crystal  system  functional  remark  reaction energy to the adsorbed products, relative to the separated reactants [eV]
pristine Ru(0001)  reaction HfCpCl3 → Hf(C5H5)Cl2* + Cl* (HfCpCl3 = trichloro(cyclopentadienyl)hafnium) at a full inhibitor layer of butanethiol (bound by BuSH → C4H9S* + ½ H2; 5.7 per nm²), less one molecule per cell,, A = 1.57 nm² per cell  r2SCAN+rVV10  not checked against measurements; the inhibitors move aside, over an unknown barrier  -0.16